Simulation summary

| Formula | Space group | Functional | Result | measured |
|---|---|---|---|---|
| Ni2Pt4Ge3 | Amm2 | DFT-PBE | ρ 13.81 g/cm3; mean nearest-neighbor separation 2.475 Å; a 3.366 Å; b-axis lattice constant 11.79 Å; unit-cell edge length c 6.763 Å; average bond length from Ni to its 11 closest atoms 2.764 Å | - |
| TiZrCaSrO6 | #82 | DFT (LDA) | ρ 5.000 g/cm3; mean nearest-neighbor separation 2.060 Å; a 5.487 Å; unit-cell edge length c 8.002 Å; average bond length from Sr to its 8 closest atoms 2.650 Å; average bond length from Ca to its 8 closest atoms 2.570 Å | - |
| Pb3SnSe4 | #221 | DFT-PBEsol | ρ 7.845 g/cm3; mean nearest-neighbor separation 3.035 Å; a 6.069 Å; average bond length from Sn to its 6 closest atoms 3.035 Å; average bond length from Pb to its 6 closest atoms 3.035 Å | - |
| SnGeSi2O8 | #71 | DFT-PBEsol | ρ 5.583 g/cm3; mean nearest-neighbor separation 1.826 Å; a 5.751 Å; b-axis lattice constant 6.153 Å; unit-cell edge length c 6.313 Å; average bond length from Ge to its 6 closest atoms 1.913 Å | - |
| In3Ga5P6AsSb | Cm | DFT-PBE | ρ 4.592 g/cm3; mean nearest-neighbor separation 2.457 Å; a 26.89 Å; b-axis lattice constant 4.093 Å; unit-cell edge length c 7.100 Å; ∠(a, c) of the conventional cell 95.52 deg | - |
| Ga2ScPO7 | #8 | DFT (LDA) | ρ 4.332 g/cm3; mean nearest-neighbor separation 1.710 Å; a 6.468 Å; b-axis lattice constant 7.645 Å; unit-cell edge length c 5.365 Å; ∠(a, c) of the conventional cell 108.9 deg | - |
| VTaO5 | #1 | DFT-PBEsol | ρ 5.747 g/cm3; mean nearest-neighbor separation 1.784 Å; average bond length from Ta to its 6 closest atoms 1.979 Å | - |
| Na2Te | I4/mmm | DFT-PBE | ρ 2.921 g/cm3; mean nearest-neighbor separation 3.176 Å; average bond length from Na to its 4 closest atoms 3.176 Å | Na2Te (Fm-3m): density = 2.9 g/cm³ |